Simulation summary

| Compound | Symmetry | Functional | Formation energy from the elements [eV/atom] |
|---|---|---|---|
| Ac3K4PuTe8 | R-3m, No. 166 | r2SCAN+rVV10 | -1.7 |
| BaSrZn2F8 | I-4 | DFT (r2SCAN) | -3.4 |
| BGd3O9W | P63, No. 173 | DFT (r2SCAN) | -3.3 |
| CClSr | C2/m, No. 12 | DFT (r2SCAN) | -1.5 |
| Mg3Pd4Sn2 | P-3m1, No. 164 | DFT (r2SCAN) | -0.6 |
| O5PPu | Pnma, No. 62 | r2SCAN+U | -2.7 |
| LiMg2N4Re | Pmn21, No. 31 | DFT (r2SCAN) | -0.8 |
| Sr2Au2Bi | P4/mbm | r2SCAN+rVV10 | -0.8 |
| Hf2Mn | P-3m1, No. 164 | DFT (r2SCAN) | 0.1 |
| La4SiPSe2 | P2/m | r2SCAN+rVV10 | -1.8 |
| LiMnO6Pb2 | R3, No. 146 | DFT (r2SCAN) | -1.5 |
| Ba2AgGe3 | Fmmm | DFT (r2SCAN) | -0.6 |
| K6P4W | P63mc, No. 186 | r2SCAN+rVV10 | -0.6 |
| BaF8LiNp | I-4, No. 82 | DFT (r2SCAN) | -3.7 |
| Cr3SnN | P-4m2 | DFT (r2SCAN) | -0.2 |
| RbK2MnBr6 | P21/c | r2SCAN+U+rVV10 | -1.5 |
| Ba4Cl10Pu | I4/m, No. 87 | r2SCAN+rVV10 | -2.9 |
| FeRuScTa | P4mm, No. 99 | DFT (r2SCAN) | -0.3 |
| Np3O12PtTl2 | R-3m, No. 166 | DFT (r2SCAN) | -2.2 |
| Ga5LaSc4 | P4/mmm, No. 123 | DFT (r2SCAN) | -0.6 |
| Ag2CoSc6 | Amm2, No. 38 | DFT (r2SCAN) | -0.1 |
| H4KNaZn | P21/m, No. 11 | DFT (r2SCAN) | -0.3 |
| AlBi2Ti6 | P-62m, No. 189 | DFT (r2SCAN) | -0.3 |
| Cs2F6LiTl | Fm-3m, No. 225 | DFT (r2SCAN) | -2.7 |